Calculated properties

compound	space group	system	theory	remark	result
a-InGaZnO₄ (cooling rate 3 K/ps)	-	O atom (bonded to 1 In and 2 Ga; 2.50 Å from the defect) at an O vacancy holding two H (charge 0; as two H on metals; the missing O was bonded to 1 In, 1 Ga and 1 Zn; nearest metals Zn at 2.1 Å, In at 2.1 Å, Zn at 2.7 Å, Ga at 3.0 Å and Ga at 3.1 Å)	r2SCAN	such values missed their lab check; a learned potential made the glass	¹⁷O quadrupole coupling constant (C_Q) 5.52 MHz; asymmetry parameter of the nuclear quadrupole interaction 0.45
α-quartz silica	P3₂21	boron replacing silicon paired with arsenic replacing silicon (BSi–AsSi), charge +1, spin 1/2, about C1 symmetry, nucleus: B with 4 O at 1.38 to 1.51 Å, part of the defect, 1.49 Å from the atom with the most spin	DD-PBE0 on HSE06 geometries	HSE06, which gave the structure, may spread the hole too far	¹¹B Fermi contact term A_iso -24.9 MHz; A_dip(¹¹B) (A∥ = A_iso + 2A_dip) -2.60 MHz; e²qQ/h for ¹¹B -1.25 MHz; ∫(ρ↑ − ρ↓) dV over the atom's Voronoi cell -0.022 electrons
fluorinated (1̄11) facet of m-HfO₂ carrying 18.3 F per nm²	-	one impact of a neutral 15 eV Ar atom, incident along the normal, on a line that passes 1.14 Å from F 1.0 Å above the top and 1.30 Å from Hf 0.5 Å below the top, slab at 0 K, at the moment of the greatest force on the projectile	r2SCAN molecular dynamics	one trajectory, not a mean	total force on the impinging particle 12.1 eV/Å; distance from the impinging particle to its closest fluorine neighbor 1.84 angstrom; projectile depth d below the host's uppermost atom (d < 0 above it) -2.09 angstrom